DFT results

r2SCAN+D3(BJ)-ATM run on hexagonal Mg3Pt2PdGa3 (P-62m, hexagonal), (10-10) surface plane, 6.0 Å thick film (remark: doubtful) finished: vacuum work function = 3.9 eV
DFT (PBEsol) run on rhombohedral Fe6Co (R-3m, rhombohedral) finished: unit-cell edge length a = 3.956 Å, c-axis lattice parameter = 16.97 Å, mass density = 8.531 g/cm^3, average distance from each atom to its closest neighbor = 2.418 Å, shortest nearest-neighbor distance = 2.413 Å
MACE-MPA-0 (machine-learned potential) run on orthorhombic Nb6Ta4MoTi (Imm2, orthorhombic) finished: vt (polycrystal) = 1.481 km s⁻¹, elastic Debye temperature θD = 191.9 K
SevenNet-0 (machine-learned potential) run on trigonal Mg6SSe5 (P31m, trigonal) finished: second-order elastic constant C44 = 16.07 GPa, maximum phonon frequency at Γ (simulation cell) = 297.0 1/cm, Hill-averaged Poisson ratio = 0.333, polycrystalline P-wave velocity = 4.831 km s⁻¹, vt (polycrystal) = 2.420 km s⁻¹, elastic Debye temperature θD = 271.6 K
MACE-MPA-0 (machine-learned potential) run on tetragonal FeZn2 (I4_1/amd, tetragonal) finished: B0 = 112 GPa
BLYP run on tetragonal HfPd2Au (P4/mmm, tetragonal), (110) surface plane, 7.3 Å thick film finished: density of states within about 0.2 eV of the Fermi energy = 0.422 states/eV per atom
EAM (force field) run on trigonal CoCu2Al3 (P3m1, trigonal), (11-20) surface plane, 6.8 Å thick film finished: surface formation energy = 1.4 J m-2
DFT (PBEsol) run on monoclinic MgAgInSe3 (Cm, monoclinic), (010) surface plane, 4.2 Å thick film finished: conduction band minimum below the vacuum level = 4.0 eV
HSE06 hybrid DFT run on tetragonal LiCuGa2Se4 (I-42m, tetragonal) finished: formation enthalpy = -0.8 eV per atom
DFT (PBEsol) run on rhombohedral AuSn2Sb (R3m, rhombohedral), V_{Sn}[0] (site 1 of 2), calculated in a cell of 28 atoms finished: average nearest-neighbor outward relaxation at the defect site = -0.740 Å, maximum host-atom displacement = 1.125 Å
r2SCAN0 run on ilmenite-type ZnTiO3 (R-3), Ge substituting for O, 1 in 24 (remark: doubtful: the cells may differ in a second way, such as a distortion that only some of them made, so their differences needn't come from the stated change) finished: calculated largest Eg near the Fermi energy = 2.542 eV, calculated energy gap between occupied and unoccupied states = 2.542 eV; vs observed: undoped ZnTiO3 (R-3): band gap = 3.06 eV
HSE06 hybrid DFT run on Ti2Nb2C3N (R-3m), Hf substituting for Ti, 1 in 8 finished: density of states within about 0.4 eV of the Fermi energy = 0.273 states/eV per atom
r2SCAN meta-GGA run on Fe5Co4 (I4/mmm) finished: density of states within about 0.2 eV of the Fermi energy = 0.441 states/eV per atom, degree of spin polarisation around EF = -42.66 %, modulus of rigidity (Hill average) = 108.3 GPa, Hill-averaged Young's modulus = 274.2 GPa, second-order elastic constant C11 = 289.1 GPa, second-order elastic constant C12 = 152.4 GPa
DFT (PBEsol) run on cubic titanium trialuminide, Mg_{Al}, 1-in-24 replacement finished: density of states within about 0.4 eV of the Fermi energy = 0.551 states/eV per atom
HSE06 hybrid DFT run on orthorhombic Sr4RuFeO8 (Cmmm, orthorhombic), V_{O}[0] (next to 1 Ru), 28-atom simulation cell, with respect to the elemental phases (remark: doubtful: it includes the strain energy of another functional's geometry) finished: formation energy E_f = 3.9 eV
HSE06 hybrid DFT run on Hf2Co2Au (P4/mbm), (100) surface, 10.4 Å film finished: density of states within about 0.2 eV of the Fermi energy = 0.749 states/eV per atom